1. SbS2, Te substituting for S (next to 1 Sb) in a sheet, 1 in 20: hybrid DFT (HSE06) (remark: doubtful: the cells may differ in a second way, such as a distortion that only some of them made, so their differences needn't come from the stated change) lattice constant a 4.014 Å, lattice constant b 14.11 Å, change in area per atom 4.738 %
2. CoCu6Al [Pmmm]: DFT (r2SCAN) lattice constant a 3.615 Å, lattice constant b 3.631 Å, lattice constant c 7.168 Å
3. HfN6Ti4Zr [P3m1], oxygen dopant on a nitrogen site (site 2 of 6), 1 out of 24: DFT (r2SCAN) lattice constant a 3.081 Å, lattice constant c 15.04 Å, mean distance from the doped site to its 6 nearest neighbours 2.271 Å, change in volume per atom 0.148 %
4. NbO8Ti2V [Imm2]: DFT (r2SCAN) lattice constant a 6.511 Å, lattice constant b 6.582 Å, lattice constant c 6.018 Å, density 4.733 g/cm³, mean distance to the nearest neighbour 1.918 Å, shortest distance between two atoms 1.887 Å
5. Pb7Sn2 [P-31m]: DFT (r2SCAN) lattice constant a 6.073 Å, lattice constant c 8.571 Å, density 10.24 g/cm³, mean distance to the nearest neighbour 3.441 Å, mean distance from Sn to its 12 nearest neighbours 3.473 Å
6. AlMoNi2 [P4/mmm]: DFT (r2SCAN) lattice constant a 2.682 Å, lattice constant c 6.830 Å
7. Ag4CaSr3 [P4/mmm], lead dopant on a silver site, 1 out of 16: DFT (r2SCAN) lattice constant a 5.473 Å, lattice constant c 7.710 Å, mean distance from the doped site to its 14 nearest neighbours 3.598 Å, change in volume per atom 1.285 %
8. VPt3 [Pm-3m], Lu substituting for V, 1 in 8: DFT (r2SCAN) lattice constant a 3.918 Å, mean distance from the doped site to its 12 nearest neighbours 2.830 Å, change in volume per atom 1.482 %
9. AsGa3P2 [P3m1]: DFT (r2SCAN) lattice constant a 3.892 Å, lattice constant c 19.27 Å
10. Ti3NbMn4 [Pmmm], Cd substituting for Mn (next to 4 Nb and 4 Ti), 25% Cd: DFT (PBEsol) lattice constant a 3.061 Å, lattice constant b 4.520 Å, lattice constant c 8.254 Å, mean distance from the doped site to its 8 nearest neighbours 2.745 Å, change in volume per atom 9.848 %
11. AlGa2La4 [R-3m], thallium dopant on a gallium site, 1 out of 8: DFT (r2SCAN) lattice constant a 5.311 Å, lattice constant c 25.86 Å, mean distance from the doped site to its 11 nearest neighbours 3.448 Å, change in volume per atom 1.536 %
12. MnPRh [P31m]: DFT (PBEsol) lattice constant a 6.142 Å, lattice constant c 3.511 Å